ZnF2(110) carrying one additional ZnF2 formula unit, added Zn atom (originally bonded to 5 F) carrying 2 HCOO (the surface has 2 F fewer), 1.65 nm^2 surface supercell
functional: r2SCAN+rVV10
Bader net atomic charge (NAC) of Zn: 1.45 e
total Bader charge of the ligands: -1.32 e
displacement of the Zn atom away from the surface: 0.30 Å
d_min(Zn–surface): 1.93 Å
remaining back-bond count of the Zn atom to the surface: 3

luzonite Ga3AlAs4 (P-43m), zinc in an interstitial position (Zn_i), alloy with an ordered atomic arrangement
functional: DFT (r2SCAN)
zinc Bader net charge at a total defect charge of +2: 0.64 e

cubic Al4Sb3As (P-43m), zinc in an interstitial position (Zn_i), alloy with an ordered atomic arrangement
functional: r2SCAN+rVV10
zinc Bader net charge at a total defect charge of +2: 0.46 e
zinc Bader net charge at a total defect charge of +1: 0.22 e
zinc Bader net charge at a total defect charge of 0: -0.02 e